Computed values

formula	symmetry	case	method	H–Al bond length at the defect (80-site supercell, single k-point) [Å]	F–Al bond length at the defect (80-site supercell, single k-point) [Å]	total spin moment m_spin [μB]
rhombohedral LaAlO3	R-3c	F on O's site next to interstitial H, charge 0, C1 symmetry	DFT-r2SCAN	1.880	1.886	0